r2SCAN predicts that Ir₂ZrMg (space group P4/mmm, No. 123) has an average QTAIM charge of Mg of 1.62 e, an average QTAIM charge of Zr of 1.79 e and an average QTAIM charge of Ir of -1.71 e. r2SCAN+rVV10 gives RhTb₆Br₁₀ (space group P1̄, No. 2) a Vzz at the Rh nucleus of 20.0 ×10²¹ V/m² and an EFG asymmetry (Rh) of 0.12. r2SCAN gives W₇Ta (space group P4/mmm, No. 123) a Vzz at the Ta nucleus of 1.28 ×10²¹ V/m², an EFG asymmetry (Ta) of 0.00, an absolute value of eQV_zz/h at the tantalum nucleus of 97.8 MHz and a max. NQR freq. (Ta) of 21.0 MHz. r2SCAN+U gives LiVMoF6 (space group P-31c) a μ_0M_s of 0.67 T. r2SCAN gives rock-salt lithium hydride an average QTAIM charge of Li of 0.87 e and an average QTAIM charge of H of -0.87 e. r2SCAN+U gives Mo₃RbCs₂F₁₂ (space group R3̄m, No. 166) a Vzz at the Cs nucleus of -4.74 ×10²¹ V/m², an EFG asymmetry (Cs) of 0.00, an absolute value of eQV_zz/h at the cesium nucleus of 0.393 MHz, a max. NQR freq. (Cs) of 0.084 MHz, a Vzz at the Rb nucleus of 6.08 ×10²¹ V/m² and an EFG asymmetry (Rb) of 0.00. r2SCAN gives Ti5Si3C (space group P63/mcm) an absorptive part of the interband relative permittivity at 0.5 eV of 52, an absorptive part of the interband relative permittivity at 0.75 eV of 27, an absorptive part of the interband relative permittivity at 1 eV of 24, an absorptive part of the interband relative permittivity at 1.25 eV of 23, an absorptive part of the interband relative permittivity at 1.5 eV of 23 and an absorptive part of the interband relative permittivity at 2 eV of 21. r2SCAN+rVV10 gives PaK₈O₆ (space group R3̄, No. 148) a heat of formation of -1.94 eV per atom.